We ran r²SCAN+SOC on TiMo7N8 (P-6m2, No. 187) (remark: doubtful: it includes the strain energy of another functional's geometry) and found that its enthalpy of formation is -0.65 eV per atom. When MnFeCo3Ni3 (Pmmm, No. 47) is calculated with rMS-RPBEl, the DOS within ~0.4 eV of EF is 0.741 states/eV per atom, the spin polarization around the Fermi energy is -42.84 % and the largest single-site spin moment (m_max) is 3.397 μB. We ran HISS on the (010) surface of ZrTiMo2C4 (C2/m) (4.6 Å film) (remark: doubtful: it includes the strain energy of another functional's geometry) and found that its surface energy σ is 3.35 J/m^2. We ran PBEsol on Re at the Mo position in MoCoNi2Si5 (I-4m2, No. 119) (substituted fraction x = 1/5) and found that its substitutional energy is 0.65 eV.